ωB97X-D3(BJ) run on the gas-phase reaction HfI4 + Si(OOH)(OSiH3)3 → Hf(OOSi(OSiH3)3)I3 + HI, second reactant: a molecular model of a hydroperoxide; surface modeled: silica finished: length of the newly formed H–I bond in the second product = 1.61 angstrom, Mayer bond order of the new H-I bond in the second product = 0.99